First-principles data

Q: What does PBEsol give for Cl-for-Sc substitution at the CSL interface of Al3Sc(111) and Ti-terminated TiN(111) (solute coverage 1 atom per 0.87 nm², 1:4 coincidence cell, 0° rotation, TiN strained -3.4% and -3.4%) (remark: the same calculation in r2SCAN missed its lab check; an idealized interface, with no sites tried inside the TiN; the conductor would break within itself first)?
A: The Rice-Wang change in cleavage work per impurity atom (negative when embrittling), impurity left on the TiN side of the cleaved interface is -1.95 eV.

Q: What does PBEsol give for interstitial N in the coincidence interface between Ta-terminated WC-type TaN(0001) and Si-terminated NiSi2(111) (solute coverage 1 atom per 0.88 nm², 7:12 coincidence cell, 10.9° rotation, TaN strained -1% and -1%) (remark: the same calculation in r2SCAN missed its lab check; an idealized interface, with no sites tried inside the TaN; the conductor would break within itself first)?
A: The Rice-Wang change in cleavage work per impurity atom (negative when embrittling), impurity left on the TaN side of the cleaved interface is -1.82 eV.

Task: estimate the RPBE result for RuAl (CsCl prototype), Σ5 (310)[001] symmetric tilt GB, Cu on Ru site (1 solute atom per 0.84 nm²) (remark: not checked against measurements).
Answer: Rice-Wang strengthening energy per solute atom (positive = strengthening, negative = embrittling), solute in its most stable site on either fracture surface -0.66 eV

Task: estimate the PBEsol result for Ti-site P at the (131) twin boundary in the C54 phase of TiSi2 (1 solute atom per 0.73 nm², axes chosen with a < b < c) (remark: not checked against measurements).
Answer: Rice-Wang change in cleavage work per impurity atom (negative when embrittling), impurity left in place on cleavage -1.12 eV